Computed values

[r2SCAN+rVV10] α-cristobalite SiO2(101) with 4.9 single silanols per nm², Sn atom (in C4H14N3Sn; bonded to 3 N, and to O of the surface) of the adsorbed product of the step O-Sn(NMe2)3* + NH3 → O-Sn(NH2)(NMe2)2* + HNMe2 (earlier: Sn(NMe2)4 binds at O-H and loses NMe2 as HNMe2), coverage 0.61 per nm² (remark: the product may have lower forms): shortest bond length Sn-N = 2.02 Å, longest bond length Sn-N = 2.04 Å, bond length Sn-O (to the surface) = 1.96 Å, height above the adsorbate-free surface's top heavy atom = 1.5 Å
[r2SCAN+rVV10] β-Si3N4(0001) with 6.0 NH2 and 6.0 NH per nm², Sn atom (in C6H18N3Sn; bonded to 3 N, and to N of the surface) of the adsorbed product of the step N-H* + Sn(NMe2)4 → N-Sn(NMe2)3* + HNMe2, coverage 0.67 per nm² (remark: the product may have lower forms): shortest bond length Sn-N = 2.04 Å, longest bond length Sn-N = 2.07 Å, bond length Sn-N (to the surface) = 2.01 Å, height above the adsorbate-free surface's top heavy atom = 1.9 Å
[r2SCAN+rVV10] hydroxylated m-HfO₂(001) at a bridging OH coverage of 7.6 nm⁻², Sn atom (in C6H18N3Sn; bonded to 3 N, and to 3 O of the surface) of the adsorbed product of the step O-H* + Sn(NMe2)4 → O-Sn(NMe2)3* + HNMe2, surface coverage 0.95 nm⁻² (remark: the product may have lower forms): shortest bond length Sn-N = 2.07 Å, longest bond length Sn-N = 2.14 Å, shortest bond length Sn-O (to the surface) = 2.12 Å, longest bond length Sn-O (to the surface) = 2.28 Å, height above the adsorbate-free surface's top heavy atom = 1.2 Å
[r2SCAN+rVV10] bare Si(100) in the p(2×2) buckled-dimer reconstruction, Sn atom (in C6H18N3Sn; bonded to 3 N) of reacted Sn(NMe2)4 (split into C6H18N3Sn (on Si) and C2H6N (on Si)), surface coverage 0.85 nm⁻² (remark: other products may be lower): shortest bond length Sn-N = 2.07 Å, longest bond length Sn-N = 2.41 Å, height above the adsorbate-free surface's top heavy atom = 2.5 Å